Computed values

r2SCAN+rVV10 gives Tl2SiCl6 (P63mc) a formation energy of -1.3 eV/atom.
r²SCAN gives SrCaF4 (Pnma) a volume of 14 Å³/atom.
G0W0@r2SCAN gives KLi3S2 (P4/nmm) a calculated excess of the least direct gap over the band gap by G0W0, before the exciton of 0.03 eV.
r²SCAN predicts that CrThS3 (Pnma, no. 62) has a largest atomic moment of 3.30 μB, a magnetisation of 0.00 T and a lead of parallel spins over the best other order of -8 meV per magnetic atom.
r2SCAN+D4 gives C5H2N2Cl6 (C2, no. 5) a calculated band gap of 2.6 eV.
r2SCAN+D4 gives Au(AsF6)F2 (P-1, no. 2) a lattice energy of 126.4 kJ/mol.
a fit to the RPA's screening (on r2SCAN's bands) predicts that hafnium silicate (I4_1/amd, no. 141) has an inverse range of the screening of 1.48 Å⁻¹.
r²SCAN gives NaCu3Fe4O12 (Im-3, no. 204) a formation energy of -1.3 eV/atom.
PBE gives NiAs-type vanadium phosphide a density of 5.10 g/cm³, an energy above competing phases of -41 meV/atom, a cohesive energy of 5.27 eV/atom and a states at Fermi level of 0.65 per eV per atom. Experiment gives VP (P63/mmc) a density of 4.7 g/cm³ (hexagonal).
r2SCAN+rVV10 predicts that SrYAgS3 (C2/m, no. 12) has a net magnetic moment of 0.0 μB/atom.
r²SCAN predicts that Tl6SnI10 (R3, no. 146) has an electronic permittivity by r2SCAN of 6.56.
r2SCAN+rVV10 gives RbKAu2Te2 (Pmma, no. 51) a calculated band gap of 1.1 eV.